crystal; symmetry; case; theory; remark; result
O-site N dopant in amorphous InGaZnO (In/Ga/Zn = 1/2/1); -; first shell of the O site before the defect is introduced: Ga at 1.84 Å, Zn at 1.92 Å, In at 2.10 Å; DFT (r2SCAN); "a learned potential made the glass; not checked against measurements, and a related check on crystals missed; a single hole may be bound too weakly; one site in one model; includes a lasting rearrangement of the glass"; effective correlation energy U 1.29 eV
unsupported (110) thin film of fluorite-structured CeO₂ (Fm-3m) with 8 cation layers; -; surface loading of 1 H₂O for every 42 Å² of each face; r2SCAN+rVV10; "not checked against measurements; sensitive to the arrangement of H"; "mean metal–ligand bond distance ⟨d⟩ in metal layer 1 numbered from the termination with the higher vacuum level 2.275 angstrom; mean metal–ligand bond distance ⟨d⟩ in metal layer 2 numbered from the termination with the higher vacuum level 2.348 angstrom; mean metal–ligand bond distance ⟨d⟩ in metal layer 3 numbered from the termination with the higher vacuum level 2.350 angstrom; mean metal–ligand bond distance ⟨d⟩ in metal layer 4 numbered from the termination with the higher vacuum level 2.350 angstrom; mean metal–ligand bond distance ⟨d⟩ in metal layer 5 numbered from the termination with the higher vacuum level 2.350 angstrom; mean metal–ligand bond distance ⟨d⟩ in metal layer 6 numbered from the termination with the higher vacuum level 2.350 angstrom"
surface reaction Mo(NH₃)Br₄(ads) → Mo(HBr)(NH₂)Br₃(ads) on Mo/N-terminated β-Mo₂N(001); -; -; optB88-vdW//rev-vdW-DF2; the same calculation in rev-vdW-DF2 missed its lab check; activation energy (Ea) relative to the adsorbed reactant state 1.46 eV
polar orthorhombic (Pca21) Hf₀.₅Zr₀.₅O₂ with Gd on 6.25% of the cation sites and Ta on 6.25% of the cation sites; -; stress-free, Hf₁₄Zr₁₄Gd₂Ta₂O₆₄ SQS supercell, one configuration; DFT-PBEsol; not checked against measurements; "lattice parameter a 5.252 angstrom; b 5.051 angstrom; c 5.071 angstrom"
gas-phase dissociative electron attachment e⁻ + SiH2(OEt)2 → SiH(OEt)2⁻ + H; -; -; r2SCAN-D4//ωB97X-D3(BJ); not checked against measurements; thermochemical reaction threshold ΔE(0 K) 2.68 eV
gaseous SiCl2(NEt2); -; name: dichloro(diethylamido)silicon; B2GP-PLYP-D3(BJ)//ωB97X-D3(BJ); not checked against measurements; "vertical IP 7.52 eV; first adiabatic ionization energy 6.45 eV; EA_v 1.05 eV; EA_ad 2.20 eV; vertical electron detachment energy of the anion 3.18 eV"
β-Si3N4; P63/m; Mg on Si's site next to O on N's site, in its lowest form at each charge; hybrid DFT (HSE06); "the supercell may bias an open shell's anisotropy; a charge isn't stable at this strain; not checked against measurements"; formation energy at -2% (001) biaxial strain relative to the unstrained crystal, charge state +1, Fermi level at the valence band maximum 431 meV
hydroxylated α-Al2O3(0001), with 15.3 bridging OH per nm²; -; "reaction O-AlMe2* + O3 → O-AlMe(OOOMe)* (oxidant's insertion; following O-H* + AlMe3 → O-AlMe2* + CH4; the grafted Al is bonded to one O and one OH of the surface), 1.37 nm² cell"; RPBE//r2SCAN+rVV10; not checked against measurements; "reaction energy relative to the separated reactants -2.57 eV; product energy referenced to the separated reactants, at the energetically preferred site found -2.79 eV"
Ta(CH₃C(CH₂)CH₃)(CH₃)₃Cl adsorbed on a (110)-oriented, aluminum-terminated Al₃Ta substrate; -; -; rev-vdW-DF2; -; "q_ads (Bader) -2.60 e; adsorbate-induced work function change, one adsorbate per 1.4 nm² 0.29 eV; highest adsorbate normal-mode frequency (harmonic approximation) 3041 cm^-1"
wurtzite GaN; P63mc; N on Ga's site, net spin 1 μB at charge +3 and 0 μB at charge +2; HSE06 + one-dimensional multiphonon theory; "the repulsion is overstated; such values missed their lab check badly, and real capture can be far faster"; "direct non-radiative multiphonon capture cross-section for holes at 300 K, defect initially in charge state +2 1.2e-19 cm²; direct non-radiative multiphonon capture cross-section for holes at 150 K, defect initially in charge state +2 3.7e-21 cm²; direct non-radiative multiphonon capture cross-section for holes at 450 K, defect initially in charge state +2 6e-19 cm²; Cp (300 K, direct multiphonon capture, defect charge q = +2 before capture) 1.2e-12 cm³/s; thermal activation energy of σp near 300 K, hole capture by the defect in charge state +2 0.11 eV"
α-AlF₃(011̄2) with one extra AlF₃ formula unit; -; reaction Al* + 3 F* + Zn(C2H5)2(g) → AlF2(C2H5)(g) + ZnF(C2H5)(g) at the added Al atom (originally bonded to 5 F), A = 1.92 nm² per surface cell; ωB97M-V//r2SCAN+rVV10; r2SCAN+rVV10 missed its lab check on which materials etch; overall reaction energy per atom removed 3.85 eV
breakdown of CCHCHCC already adsorbed on ruthenium (101̄5) into CHCHC* and C2*; -; -; rev-vdW-DF2; -; "transition-state C–C bond length for the bond being broken 2.01 angstrom; magnitude of the imaginary frequency at the transition state in the rigid-slab approximation 447 cm^-1; net Bader charge of the adsorbate at the transition state -1.45 e; ZPE difference between transition state and initial state -0.06 eV"
dissociation of adsorbed SiIOH into SiOH* and I* on Si-terminated t-MoSi₂(112) (tetragonal); -; -; RPBE//rev-vdW-DF2; "not checked against measurements; the surface itself rearranges"; reaction energy with each species adsorbed separately -0.33 eV
N substituting for one Si atom at a depth of 0.5 Å in Si-terminated tetragonal WSi₂(112); -; N moves off-site on relaxation; rev-vdW-DF2; this method missed its lab check on pure metals; "reaction energy of N-for-Si substitution by NH₃ gas, with 3/2 H₂(g) and solid Si as by-products 1.87 eV; solute segregation energy (zero at the corresponding site 4.4 Å deep, negative where this site is more stable) -2.05 eV"
clean Co(0001) surface; -; "reaction Ru(tmm)(CO)3 → C7H5O3Ru* + H* (by C-H scission; Ru(tmm)(CO)3 = tricarbonyl(trimethylenemethane)ruthenium) at a full inhibitor layer of ethanol (bound by EtOH → C2H5O* + ½ H2; 5.4 per nm²), slab cell with a surface area of 1.47 nm²"; optB88-vdW//r2SCAN+rVV10; "not checked against measurements; the inhibitors move aside, over an unknown barrier"; energy of the adsorbed products relative to the separated reactants 0.92 eV
bare Cu(111) surface relative to amorphous SiO₂ with 4.1 OH nm⁻²; -; initial uptake of dicarbonyl(methylcyclopentadienyl)(nitrosyl)molybdenum with no inhibitor, under 10 Pa of precursor; transition-state theory on rev-vdW-DF2//r2SCAN+rVV10 (no better than guessing on published processes); "this method missed its lab check on sticking probabilities; first steps on ideal surfaces, not a film's selectivity; one patch of a glass that a learned potential made; the limits are for a further step that takes 1 s or no time; the slab has a lower form; this approach missed its lab check on selectivity"; "lower bound on the orders of magnitude by which uptake is faster on Cu(111) than on SiO₂ at 150 °C 11.3; lower bound on the orders of magnitude by which uptake is faster on Cu(111) than on SiO₂ at 250 °C 6.6; lower bound on the orders of magnitude by which uptake is faster on Cu(111) than on SiO₂ at 350 °C 5.0; upper estimate of log10 of the uptake rate on Cu(111) relative to SiO₂ at 150 °C 12.5; upper estimate of log10 of the uptake rate on Cu(111) relative to SiO₂ at 250 °C 10.1; upper estimate of log10 of the uptake rate on Cu(111) relative to SiO₂ at 350 °C 8.5"
NiAl(110), Al/Ni-terminated: cyclo[C(CH₂CH₃)CH₂CH₂CH₂CH₂]* → cyclo[C(CH₂CH₃)CH₂CH₂CH₂CH]* + H*; -; -; harmonic transition-state theory on rev-vdW-DF2; this method missed its lab check on barriers; "log10 of the forward rate constant in s⁻¹ at 200 °C 12.7; log10 of the forward rate constant in s⁻¹ at 300 °C 13.0; log10 of the forward rate constant in s⁻¹ at 400 °C 13.1; log10 of the backward rate constant in site⁻¹ s⁻¹ at 300 °C and unit coverages 7.5"
rutile-phase TiO₂ containing 1 Al and 1 Ta in place of Ti atoms per 8 formula units; -; lowest-energy config. found, (110) film strained to match SnO₂, s.g. Cm, ideal rutile axes a ≤ b; r2SCAN+rVV10; "this method missed its lab check; functionals give different space groups; for one orientation of the dopants; the cell is polar, so this may be a frozen ferroelectric's response; r2SCAN+rVV10 missed a lab check of how strain shifts anatase's soft mode; undoped rutile TiO2 comes out much too soft"; "soft-mode frequency along the a axis 60 cm^-1; soft-mode frequency along the b axis 60 cm^-1; soft-mode frequency along the c axis 89 cm^-1; soft-mode fraction of the ionic dielectric tensor component ε_ion,aa 0.16; fraction of the b-axis ionic permittivity due to the soft mode 0.16; Δε_soft/ε_ion along c 0.16"
amorphous Al2O3 on amorphous InGaZnO4; -; "In atom (bonded to 5 O at 2.02 to 2.32 Å; 2.5 Å into the amorphous InGaZnO4 from the interface) in a stack"; PBEsol ΔSCF on HSE06 geometries; "atoms' shifts narrowly missed their lab check; one small model of the interface"; "In 3d BE shift (reference: mean peak position inside the amorphous InGaZnO₄ film) -0.45 eV; initial-state contribution to the In 3d core-level shift relative to the mean line inside the amorphous InGaZnO₄ -0.53 eV; screening contribution to the In 3d binding energy shift relative to the average in the amorphous InGaZnO₄ interior 0.08 eV"
clean W(110) surface; -; reaction SiMe3Cl → SiMe3* + Cl* (SiMe3Cl = chlorotrimethylsilane), slab cell with a surface area of 1.13 nm²; optB88-vdW//r2SCAN+rVV10; not checked against measurements; reaction energy from the separated reactants to the adsorbed products, with the surface annealed -1.98 eV
L12 Al3Sc; Pm-3m; -; RPBE; -; percentage deviation of the relaxed volume from the rev-vdW-DF2 result 3.2 %
substrate-free HfO₂ film 8 cation layers thick, cut parallel to the (111) plane of the cubic Fm-3m crystal; -; both faces clean, not allowed to lower its symmetry; one-shot HSE06 on r2SCAN+rVV10 orbitals and geometries; "not checked against measurements; keeps its phase only while its symmetry is held"; "specific surface energy (mean of both faces) 0.98 J m-2; energy with respect to the bulk monoclinic (P21/c) phase 405.7 meV per cation"
gaseous tetrahydrofuran (THF); -; "C atom (bonded to 2 H and 2 C; one of 2 alike), single molecule in vacuum"; r2SCAN on r2SCAN+rVV10 geometries; -; "Bader atomic charge q(C) in the electronic ground state 0.01 e; Bader charge of C with the core hole (hole charge included) -1.10 e"
Se(CF₃)⁻ formation by electron attachment to gas-phase Se(CF₃)Cl with loss of a neutral chlorine atom; -; -; r2SCAN-D4//ωB97X-D3(BJ); not checked against measurements; thermochemical reaction threshold ΔE(0 K) -0.26 eV
(0001)-oriented alpha-quartz SiO₂ substrate with 9.7 geminal surface hydroxyls per nm²; -; ordered monolayer of the aminosilane C22H49NSi (O-H* + R-SiMe2(NMe2) → O-SiMe2R* + HNMe2, R = octadecyl); rev-vdW-DF2; this kind of calculation missed its lab check; grafting density σ with minimum energy per molecule (σ = 1.95, 2.44 or 3.25) 1.95 molecules/nm²
a-In–Ga–Zn–O with cation ratio In:Ga:Zn = 1:1:4; -; "O atom (neighbours Ga at 1.87 Å (which has 3 O), Zn at 2.02 Å (4 O), Zn at 2.03 Å (4 O), In at 2.16 Å (5 O); 2.84 Å from the defect) at an O vacancy holding one H (charge 0; as H on metal; the missing O was bonded to 1 Ga and 2 Zn; nearest metals Ga at 1.8 Å, Zn at 1.9 Å, Zn at 2.1 Å, Zn at 3.2 Å and Zn at 3.2 Å)"; HSE06 on r2SCAN geometries; "not checked against measurements; a learned potential made the glass; this form is never the stable one in HSE06"; "oxygen-17 isotropic hyperfine coupling (HFC) -41.2 MHz; ¹⁷O hyperfine coupling Axx (smallest-magnitude principal value) -32.8 MHz; ¹⁷O hyperfine coupling Ayy (intermediate-magnitude principal value) -33.2 MHz; oxygen-17 principal hyperfine parameter A of largest magnitude -57.7 MHz"
amorphous form of Ga₂O₃; -; Ga atom (bonded to 4 O at 1.83 to 1.89 Å) (the lower in coupling of 2 such), melt-quench model no. 3, without defects; r2SCAN with semicore states; "such values missed their lab check; a learned potential made the glass"; ⁷¹Ga QCC (C_Q) -16.8 MHz
an extra Mo atom in amorphous SiBCN with 8% H; -; mean over cells' lowest sites; PBEsol on r2SCAN geometries; "not checked against measurements; the glass is a bond-switching model; charge or spin leaves the guest in some cells; the guest binds to a flaw of the glass in some cells; this method may prefer other sites; a charge between them is left out, as it didn't stay on the guest; inside a band"; (4+/2+) charge transition level above the VBM -0.43 eV
AlB2-type scandium diboride; -; -; LAK; not checked against measurements; "ballistic conductance per unit area across the (0001) plane 0.640 ×10¹⁵ S/m²; ballistic conductance per unit area across the (101̄0) plane 0.716 ×10¹⁵ S/m²; ballistic conductance per unit area across the (112̄0) plane 0.712 ×10¹⁵ S/m²; ballistic conductance per unit area across the (101̄1) plane 0.696 ×10¹⁵ S/m²; ballistic conductance per area, mean over all planes 0.696 ×10¹⁵ S/m²"
O-decorated interface (27.8 O/nm²) between the Al and Al₂ terminations of θ-CuAl₂(110); -; bottom-to-top order, close-packed directions parallel; DFT (r2SCAN); "an idealized interface; a lower structure may exist"; "minimum O-Al internuclear distance 1.74 angstrom; minimum O-Cu internuclear distance 3.11 angstrom"
ZnSe; F-43m; interstitial Na at the coherent twin boundary on (111), a rotation twin, charge +1; DFT (r2SCAN); not checked against measurements; minimum segregation energy over sites in the planar fault, for the side of the polar fault on which the defect has the lower energy, negative if bound to the fault -0.319 eV
the gas-phase ligand exchange Rh(CH2CHCH2)3 + SiH2I2 → Rh(CH2CHCH2)2I + SiH2ICH2CHCH2; -; -; ωB97X-D3(BJ); -; "length of the first reactant's rhodium–carbon bond undergoing reaction 2.13 angstrom; Mayer bond index for the Rh-C bond that reacts in the first reactant 1.77; first reactant's Hirshfeld charge on rhodium 0.39 e; length of the reacting Si–I bond in the second reactant 2.41 angstrom; Mayer bond order in reactant 2 of the Si–I bond involved in the reaction 1.18; Hirshfeld partial charge on the Si atom of the second reactant 0.24 e"